First-principles data

| compound | space group | functional | result | experiment |
|---|---|---|---|---|
| Zr₃Fe₄Si₄ | Immm, #71 | r²SCAN | electric field gradient Vzz at Fe -4.55 ×10²¹ V/m²; asymmetry parameter η of the Fe EFG tensor 0.13 | - |
| Zr4Co3Ir | Pmmm | r²SCAN | enthalpy of formation -0.49 eV per atom | - |
| Rb₂SrCu₃F₁₂ | C2/m, #12 | r²SCAN | electric field gradient Vzz at Rb -1.07 ×10²¹ V/m²; asymmetry parameter η of the Rb EFG tensor 0.40; Rb quadrupolar coupling constant CQ (absolute value) 3.46 MHz; max. NQR freq. (Rb) 1.78 MHz; electric field gradient Vzz at Sr 8.14 ×10²¹ V/m²; asymmetry parameter η of the Sr EFG tensor 0.27 | - |
| Mn₂GaCr₃Se₈ | R3̄m, #166 | r2SCAN+SOC | magneto-crystalline anisotropy energy density K_MCA -0.16 MJ/m³; magnetic anisotropy ΔE -0.060 meV per magnetic atom | - |
| Mg₄Rh | Pbam, #55 | r²SCAN | enthalpy of formation -0.19 eV per atom | - |
| MnAl₂Te₄ | I4̄, #82 | r2SCAN+rVV10 | band gap pressure coefficient -52.1 meV/GPa; computed dE_g/d ln V 1.72 eV; computed volume deformation potential of the minimum direct band gap 2.93 eV; d ln μ/d ln V of the magnetic moment μ 0.06; bulk modulus −V(∂P/∂V) 33.0 GPa | - |
| tetragonal scheelite BiVO₄ | - | r2SCAN shifted to the HSE06 gap | ordinary-ray index of refraction at a wavelength of 589 nm 2.68; refractive index nc at 589 nm 2.47 | BiVO4 (phase not stated): refractive index 2.45 (at 670 nm, mean index), refractive index 2.45 (single crystal, at 670 nm, mean refractive index) |
| Pb2HgSnBr8 | P2/m | r2SCAN+rVV10 | convex hull distance ΔE_hull 60 meV/atom; E_coh 2.67 eV per atom; mass per unit volume 5.58 g/cc; ΔEf with SOC -0.758 eV per atom | - |
| PdPtCuZn | F4̄3m, #216 | r²SCAN | reflectivity at 450 nm 53 %; reflectivity at 550 nm 59 %; reflectivity at 633 nm 61 %; reflectivity at 650 nm 62 % | - |
| Tl₃PaF₈ | Pm3̄m, #221 | r²SCAN | occupation n_6s per Tl atom 1.9; occupied Tl 6s band center relative to the valence band maximum -1.53 eV; occupation n_6p per Tl atom 0.4; occupied Tl 6p band center relative to the valence band maximum -3.03 eV; occupation n_6d per Pa atom 1.3; occupied Pa 6d band center relative to the valence band maximum -3.93 eV | - |
| Sc2CrHfS6 | R3 | r²SCAN | electric field gradient Vzz at Cr -5.80 ×10²¹ V/m²; asymmetry parameter η of the Cr EFG tensor 0.06; Cr quadrupolar coupling constant CQ (absolute value) 21.0 MHz; max. NQR freq. (Cr) 10.5 MHz; electric field gradient Vzz at Hf -8.44 ×10²¹ V/m²; asymmetry parameter η of the Hf EFG tensor 0.28 | - |
| BaPt₂ZnGa | I4̄m2, #119 | r²SCAN | D(EF) 0.44 per eV per atom | - |
| Er₂ZrS₅ | Pnma, #62 | r²SCAN | volume 20.0 Å³ per atom | - |
| ScV3B8 | P6/mmm | r²SCAN | optical absorption per unit volume of a small spherical particle in water between 400 and 700 nm 15 μm²/μm³; optical absorption per unit volume of a small spherical particle in water between 700 and 1350 nm 5.0 μm²/μm³ | - |
| C₁₂H₁₂AgCuN₃O₇ | P1̄, #2 | r2SCAN+rVV10 | E_VBM − E_VBM(opposite spin) 0.13 eV; energy of the other spin channel's band edge above the conduction band minimum 1.07 eV | - |
| C9H6BrClO | P21/c | r2SCAN+rVV10 | occupation n_4p per Br atom 5.1; occupied Br 4p band center relative to the valence band maximum -1.53 eV; occupation n_3p per Cl atom 5.1; occupied Cl 3p band center relative to the valence band maximum -2.38 eV | - |
| CuBe₂F₆ | C2/c, #15 | r2SCAN+U | mean atoms-in-molecules (AIM) charge on Cu 1.48 e; mean atoms-in-molecules (AIM) charge on Be 1.79 e; mean atoms-in-molecules (AIM) charge on F -0.84 e | - |
| Na₂Ga₂O₃ | C2/m, #12 | r2SCAN shifted to the HSE06 gap | refractive index n (λ → ∞) 1.87; ε∞ 3.52; refractive index n (λ = 589 nm) 1.93; static electronic birefringence 0.032; birefringence (λ = 589 nm) 0.043; Abbe number Vd 21 | - |
| Li2S2 | P42/mnm | r²SCAN | dNN(S–S) 2.11 Å; closest Li–S contact distance 2.45 Å | - |
| spinel Ni₃O₄ | - | r2SCAN+U | Fermi-level DOS projected onto Ni 3d orbitals (per eV per Ni atom) 0.31; Fermi-level DOS projected onto O 2p orbitals (per eV per O atom) 0.44 | - |
| YAcCr₂O₈ | F222, #22 | r2SCAN+U | enthalpy of formation -2.75 eV per atom | - |
| KZnPuTe₃ | Cmcm, #63 | r2SCAN+rVV10 shifted to the HSE06 gap | computed offset of the absorption onset above the band gap 0.36 eV; direct absorption onset at α = 10 μm⁻¹ 2.16 eV; α_dir(589 nm) 2.6 per μm; maximum theoretical PV efficiency for a 0.5-micrometer-thick absorber (direct absorption only) 19.3 % | - |
| ScCuAuZn | F4̄3m, #216 | r²SCAN | D(EF) 0.50 per eV per atom | - |
| AgPdIrO4 | Imma | r²SCAN | D(EF) 0.39 per eV per atom | - |
| Ba₃SrTa₂O₉ | P6₃/m, #176 | r2SCAN+SOC | hole-band spin splitting 0.00 meV; spin-splitting parameter α of the valence band 0.00 eV Å; energy separation of the spin-split conduction bands 0.00 meV; conduction band spin splitting parameter αc 0.00 eV Å | - |
| Ba₃Ce₂ThBi₆ | C2/m, #12 | r2SCAN+rVV10 | magnitude of the spin contribution to the cerium magnetic moment in the presence of SOC 0.83 μ_B | - |
| Cs2Cu2P6O18·8H2O | P-1 | r²SCAN | 44 component of the elastic stiffness tensor in Voigt notation 16.5 GPa; 55 component of the elastic stiffness tensor in Voigt notation 14.8 GPa; 66 component of the elastic stiffness tensor in Voigt notation 10.6 GPa; 14 component of the elastic stiffness tensor in Voigt notation 0.3 GPa; 15 component of the elastic stiffness tensor in Voigt notation -0.2 GPa; 16 component of the elastic stiffness tensor in Voigt notation -7.2 GPa | - |
| Rh₂AuZn₉ | P4/mmm, #123 | r²SCAN | mean atoms-in-molecules (AIM) basin volume for Rh 17.5 Å3; mean atoms-in-molecules (AIM) basin volume for Au 20.6 Å3; mean atoms-in-molecules (AIM) basin volume for Zn 12.4 Å3 | - |
| TiH2Se2 | C2/m | r2SCAN+rVV10 | enthalpy of formation -0.76 eV per atom | - |
| TaNiIr₂ | P4/mmm, #123 | r²SCAN | mean atoms-in-molecules (AIM) basin volume for Ta 11.5 Å3; mean atoms-in-molecules (AIM) basin volume for Ni 10.7 Å3; mean atoms-in-molecules (AIM) basin volume for Ir 17.0 Å3 | - |
| Ag₄Zn₅Ga₂ | C2/m, #12 | r²SCAN | occupation n_4d per Ag atom 9.9; EF-referenced center of mass of the occupied Ag 4d partial DOS -5.17 eV; occupation n_3d per Zn atom 10; EF-referenced center of mass of the occupied Zn 3d partial DOS -7.74 eV; occupation n_4s per Ga atom 1.4; EF-referenced center of mass of the occupied Ga 4s partial DOS -6.30 eV | - |
| Mn₂SiSe₄ | Pnma, #62 | r²SCAN | energy offset ΔE to the next same-spin valence band 0.30 eV | - |